Calculated properties

| compound | case | method | remark | initial-state Ga 1s binding-energy shift (relative to its element's mean in the defect-free film) [eV] | initial-state Ga 1s binding-energy shift (relative to the same atom without the defect) [eV] |
|---|---|---|---|---|---|
| amorphous-phase InGaZnO4 | Ga atom (bonded to 4 O; 3.41 Å from the defect) at an O vacancy holding two H (charge 0; as two H on metals; the missing O was bonded to 2 Ga and 1 Zn; nearest metals Ga at 1.7 Å, Ga at 1.9 Å, Zn at 2.0 Å, Zn at 3.8 Å and In at 3.9 Å) | r2SCAN | not checked against measurements; a learned potential made the glass; with the core hole its sign may differ | -0.10 | 0.02 |